First-principles data

Q: What does r2SCAN give for the (0001) face of iridium silicide Ir3Si2 [P-3m1] (terminated by half a layer of Ir over Si)?
A: The γ_surf is 2.21 J/m².

Task: estimate the r2SCAN result for the (10-10) face of intermetallic BaAu2 [P6/mmm] (terminated by Au over Ba).
Answer: γ_surf 0.73 J/m²